Simulation summary

4H-ZnS [P6₃mc] (biaxially strained by +2.4% in the (0001) plane) was studied in DFT-PBEsol, where its energy relative to the unstrained structure equals 9.995 meV per atom and its half-trace of the in-plane stress tensor (compression negative) equals 3.540 GPa.